DFT results

[MACE-MPA-0 (machine-learned potential)] RbSn2AsBr2 in P-6m2, S substituting for Br, 1 in 8: ΔE_sub = 0.85 eV
[PET-MAD-S 1.6 (machine-learned potential)] Li₄Rh₂HgSi in R3m, silicon-site gallium, 1 in 4: ΔE_sub = 0.31 eV
[PET-OMat-S (machine-learned potential)] AlCu in P4/mmm, copper-site iron, under +1.5% of biaxial strain in the (001) plane, 1 in 16: ΔE_sub = -0.88 eV
[SevenNet-l3i5 (machine-learned potential)] GaN (gallium nitride) in Cmc2₁, gallium-site aluminum, under +1.2% of biaxial strain in the (11-20) plane, 1 in 16: ΔE_sub = -1.93 eV
[DFT-PBE] PbGeSi14 in P-42m, Al substituting for Si (site 5 of 5), 1 in 28: ΔE_sub = 0.36 eV
[DFT-PBEsol] HfSn₃O₈ in Pmmm, tin-site iron (site 2 of 3), 1 in 6: ΔE_sub = 2.55 eV
[DFT-PBEsol] calcite-type gallium borate, boron-site silicon, 1 in 8: ΔE_sub = 2.59 eV
[DFT-PBEsol] ordered GaP₀.₄As₀.₆ in Cm, gallium-site cadmium (site 1 of 5), 1 in 15 (remark: doubtful): ΔE_sub = 1.02 eV
[PET-OMat-S+D3(BJ) (machine-learned potential)] SiGe3N4O2 in P1, Se substituting for N (site 2 of 4), 1 in 12: ΔE_sub = 2.76 eV
[DFT-PBEsol] Ti7Nb3Si6 in P-62m, Hf substituting for Ti (15-fold site), 1 in 14: ΔE_sub = -0.17 eV
[PET-MAD-S 1.6 (machine-learned potential)] WMo3Se2Te6 in P3m1, As substituting for Te (site 4 of 6), 1 in 18 (remark: doubtful: it includes the strain energy of another functional's geometry): ΔE_sub = 0.15 eV
[DFT-PBE] WHfS2Te2 in P-6m2, Cl substituting for Te, 1 in 8 (remark: doubtful: it includes the strain energy of another functional's geometry): ΔE_sub = -1.97 eV
[PET-OMat-S+D3(BJ) (machine-learned potential)] WSeS (tungsten sulfoselenide) in C2/m, sulfur-site phosphorus (site 1 of 2), 1 in 8: ΔE_sub = 1.47 eV
[DFT-PBE] InCu₃O₂ in R3̄m, oxygen-site nitrogen, 1 in 8 (remark: doubtful: it includes the strain energy of another functional's geometry): ΔE_sub = 2.29 eV
[MACE-MPA-0 (machine-learned potential)] In3GaP2As2 in P-4m2, Ge substituting for Ga, 1 in 4: ΔE_sub = 1.14 eV
[DFT-PBEsol] AlN in Fm-3m, Sr substituting for Al, 1 in 27 (remark: doubtful): ΔE_sub = 7.43 eV
[DFT-r2SCAN] ordered SnSi₁.₅Ge₀.₅C₂ in Cm, carbon-site boron (site 4 of 4), 1 in 12: ΔE_sub = -0.35 eV
[DFT-PBE] ordered Ge₁.₅Si₁.₅N₄ in Cc, germanium-site antimony (site 2 of 3), 1 in 6: ΔE_sub = 3.68 eV
[PBE+D3] ordered AlP₀.₅As₀.₅ in R3m, aluminum-site germanium (next to 3 As and 1 P), under +0.5% of biaxial strain in the (0001) plane ({111} on the underlying cubic axes), 1 in 14: ΔE_sub = 1.80 eV
[TPSS] ordered Sn₀.₂₅Si₀.₇₅C in P4̄3m, carbon-site nitrogen, 1 in 16 (remark: doubtful: it includes the strain energy of another functional's geometry): ΔE_sub = -0.04 eV
[DFT-PBE] MoPt2Si3 in Pmc21, Ge substituting for Si (next to 2 Mo, 4 Pt and 2 Si), 1 in 12 (remark: doubtful: it includes the strain energy of another functional's geometry): ΔE_sub = 0.62 eV
[r2SCAN+SOC] In₃Al₃SbP₂As₃ in P31m, aluminum-site tin, 1 in 9 (remark: doubtful: it includes the strain energy of another functional's geometry): ΔE_sub = 1.67 eV
[DFT-PBEsol] IrSi (iridium monosilicide) in P2₁3, iridium-site nickel, 1 in 16 (remark: doubtful): ΔE_sub = 0.11 eV
[DFT-PBE] ordered PbS₀.₂Se₀.₄Te₀.₄ in Cm, tellurium-site antimony (site 1 of 2), 1 in 6 (remark: doubtful: it includes the strain energy of another functional's geometry): ΔE_sub = 1.51 eV